DFT results

H_i in a-In-Ga-Mg-O (In:Ga:Mg = 1:1:1), charge -1, H coordinated by In at 1.79 Å and Mg at 2.06 Å, nearest-neighbour O of H at 2.46 Å | r²SCAN (remark: a learned potential made the glass; this method's wavenumbers just missed their lab check) | frequency of the highest harmonic H mode 1591 cm-1 | net Bader charge of H -0.49 e
H_i in a-Ga-Sn-Zn-O (Ga:Sn:Zn = 1:2:4), charge -1, H coordinated by Zn at 1.73 Å and Sn at 1.86 Å, nearest-neighbour O of H at 2.39 Å | r²SCAN (remark: a learned potential made the glass; this method's wavenumbers just missed their lab check) | frequency of the highest harmonic H mode 1362 cm-1 | net Bader charge of H -0.39 e
H at an O vacancy site in amorphous In Si oxide with In and Si in the atomic ratio 14:1, -1 charge state, H–In bond lengths 1.88 Å and 1.97 Å, shortest H···O distance 2.61 Å | r²SCAN (remark: a learned potential made the glass; this method's wavenumbers just missed their lab check) | frequency of the highest harmonic H mode 1496 cm-1 | net Bader charge of H -0.48 e
H at an O vacancy site in amorphous In La oxide with In and La in the atomic ratio 5:1, charge -1, H coordinated by In at 1.83 Å and La at 2.55 Å, nearest-neighbour O of H at 2.37 Å | r²SCAN (remark: a learned potential made the glass; this method's wavenumbers just missed their lab check) | frequency of the highest harmonic H mode 1495 cm-1 | net Bader charge of H -0.49 e
H_i defect in amorphous In-Mg oxide, cation ratio In:Mg = 5:1, -1 charge state, H–In bond lengths 1.82 Å and 2.06 Å, shortest H···O distance 2.50 Å | r²SCAN (remark: a learned potential made the glass; this method's wavenumbers just missed their lab check) | frequency of the highest harmonic H mode 1605 cm-1 | net Bader charge of H -0.47 e
H_i defect in amorphous In-Zn oxide, cation ratio In:Zn = 1:5, -1 charge state, H–Zn bond lengths 1.66 Å and 1.68 Å, shortest H···O distance 2.56 Å | r²SCAN (remark: a learned potential made the glass; this method's wavenumbers just missed their lab check) | frequency of the highest harmonic H mode 1450 cm-1